{"compound": "Si vacancy with added 4 H near the interface of HfO2/SiO2 on Si(001)", "system": "depth 3.0 Å in the Si, upper (001) face against SiO2, interface 1", "method": "DFT-r2SCAN", "remark": "one site in one model; a nearby site is lower; a lower state of another sort isn't counted; not checked against measurements", "binding energy of 4 H relative to free atoms (positive = bound), in charge state 0 before and after [eV]": 12.56, "dissociation energy into 4 free H atoms, Fermi level at the VBM of Si [eV]": 12.51, "binding energy relative to 4 free H atoms (positive if bound), Fermi level at mid-gap of Si [eV]": 12.53}